We ran optB88-vdW//rev-vdW-DF2 on SiH2I2 adsorbed on Ni/Si-terminated NiSi(111) precovered with 5.2 I per nm² (1.16 nm² cell) (remark: the same calculation in rev-vdW-DF2 missed its lab check on clean surfaces; it may split as it lands; an adsorbed state may be short-lived; it binds differently on the clean surface) and found that its shift in adsorption energy vs. the clean surface (positive if weaker) is 0.20 eV.

When SiH3Cl adsorbed on Si-terminated tetragonal WSi2(112) precovered with 12.9 O per nm² (1.24 nm² cell) is calculated with RPBE//rev-vdW-DF2 (remark: the same calculation in rev-vdW-DF2 missed its lab check on clean surfaces; the surface itself rearranges; it may split as it lands; may include a further rebuilding of the surface; it binds differently on the clean surface), the shift in adsorption energy vs. the clean surface (positive if weaker) is 0.01 eV.

We ran optB88-vdW//rev-vdW-DF2 on MoF5 adsorbed on Si-terminated Mo3Si(110) precovered with 5.2 I per nm² (1.35 nm² cell) (remark: the same calculation in rev-vdW-DF2 missed its lab check on clean surfaces; an adsorbed state may be short-lived) and found that its shift in adsorption energy vs. the clean surface (positive if weaker) is 0.68 eV.

When CH3O_ad on the rhodium (111) facet already bearing Cp ligands at a surface density of 1.9 nm⁻² (slab cell with a surface area of 1.57 nm²) is calculated with r²SCAN+rVV10//rev-vdW-DF2 (remark: the same calculation in rev-vdW-DF2 missed its lab check on clean surfaces; the slab's lower magnetic state isn't used; the clean surface's cell may differ in width), the shift in adsorption energy vs. the clean surface (positive if weaker) is 0.17 eV.

When Al(CH3)2Cl adsorbed on Al-terminated γ-TiAl(110) precovered with 3.7 CH3CH(CH3)O per nm² (1.37 nm² cell) is calculated with RPBE//rev-vdW-DF2 (remark: the same calculation in rev-vdW-DF2 missed its lab check on clean surfaces; an adsorbed state may be short-lived; the search may have missed a lower arrangement of the layer; it binds differently on the clean surface), the shift in adsorption energy vs. the clean surface (positive if weaker) is 0.92 eV.

When (CH3)2NNH2 adsorbed on Mo(110) precovered with 2.3 acac per nm² (1.75 nm² cell, acac: acetylacetonate) is calculated with optB88-vdW//rev-vdW-DF2 (remark: the same calculation in rev-vdW-DF2 missed its lab check on clean surfaces; the layer has a lower arrangement that the search missed; the clean surface's cell may differ in width), the shift in adsorption energy vs. the clean surface (positive if weaker) is 0.62 eV.

We ran optB88-vdW//rev-vdW-DF2 on RuO4 adsorbed on Ru(10-15) precovered with 14.8 H per nm² (1.35 nm² cell) (remark: the same calculation in rev-vdW-DF2 missed its lab check on clean surfaces; the layer rearranges into a higher form than its reference, and a lower one may exist; it may split as it lands; the layer has a lower arrangement that the search missed) and found that its shift in adsorption energy vs. the clean surface (positive if weaker) is 2.15 eV.

We ran optB88-vdW//rev-vdW-DF2 on COOH* on Ir(211) at an acac precoverage of 1.6 nm⁻² (1.82 nm² cell, acac: acetylacetonate) (remark: the same calculation in rev-vdW-DF2 missed its lab check on clean surfaces; the layer has a lower arrangement that the search missed; the search may have missed a lower arrangement of the layer; the clean surface's cell may differ in width) and found that its shift in adsorption energy vs. the clean surface (positive if weaker) is -0.11 eV.